First-principles data

OsIr in Pmma, (011) surface by r2SCAN meta-GGA → surface energy γ 3.12 J/m^2
Lu$_{2}$O$_{2}$Te in No. 164 by r2SCAN meta-GGA → mass density 9.49 g/cm³, signed distance to the hull of all other phases (positive above) 89 meV atom⁻¹, cohesion energy 6.40 eV atom⁻¹